Simulation summary

Compound	Space group	Case	Functional	Remark	Top optical phonon [cm⁻¹]
PdAu₂In	F4̄3m, No. 216	-	PET-OMAD-S (machine-learned potential)	without LO-TO splitting	149
La4Ag3Zn	P4/mmm	at 2 GPa	PET-OMAD-S (machine-learned potential)	doubtful: it relaxed to a cell whose proportions differ from the given one's by over 8%; without LO-TO splitting	132
Na₂SnGeTe₄	Fmm2, No. 42	-	r²SCAN	without LO-TO splitting	223
Ca₂AuCuP₂	P6̄m2, No. 187	(101̄0) plane strained biaxially by -1%	HSE	without LO-TO splitting	297
rhombohedral perovskite LaAlO₃	-	-	SG4	without LO-TO splitting	756
ScInZnSe3	Cmcm	-	HSE	without LO-TO splitting	267
Ca₂AlF₈	C2/m, No. 12	under +1.5% shear between [100] and [010]	HSE	without LO-TO splitting	586
GaSnSb	P3̄m1, No. 164	-	SevenNet-l3i5 (machine-learned potential)	without LO-TO splitting	188
Te2SeSO8	Cm	+3% biaxial strain in the (010) plane, other dimensions held	GGA-PBEsol	without LO-TO splitting	932
BaCdO₂	Pnma, No. 62	-	GGA-PBEsol	without LO-TO splitting	473
Si4GeSn3	Pmm2	at 0.5 GPa	GGA-PBEsol	without LO-TO splitting	430
K₂VMnF₆	Fm3̄m, No. 225	-	GGA-PBEsol	without LO-TO splitting	495
AgCd2Ga	R3m	-	PET-MAD-S 1.6 (machine-learned potential)	without LO-TO splitting	157
Na₂RuClBr₅	I4mm, No. 107	-	r²SCAN	without LO-TO splitting	328
Ca₄Bi₆O₁₃	Amm2, No. 38	external pressure of 15 GPa	r²SCAN	without LO-TO splitting	750
Li₂CdSiTe₄	I4̄2m, No. 121	-	PET-OMAD-S+D3(BJ) (machine-learned potential)	without LO-TO splitting	388
Ni₅Al	Cmmm, No. 65	-	HSE	doubtful; without LO-TO splitting	315
SrAgZn	P4/nmm, No. 129	-	PET-MAD-S 1.6 (machine-learned potential)	without LO-TO splitting	142
AgSc₂In	Pmmm, No. 47	-	MACE-MPA-0 (machine-learned potential)	without LO-TO splitting	183
HfZr₂VN₄	P6̄m2, No. 187	-	GGA-PBEsol	without LO-TO splitting	660
ZrPd2In	Fm-3m	-	GGA-PBEsol	without LO-TO splitting	168
Sn₅Si₇	P3m1, No. 156	-	GGA-PBEsol	without LO-TO splitting	448
Y4RuCu3	P4/mmm	-	PET-OMat-S (machine-learned potential)	without LO-TO splitting	196
Cd₃ZnSe₃Te	Cm, No. 8	uniaxial [100] strain of -1.5%	HSE	without LO-TO splitting	195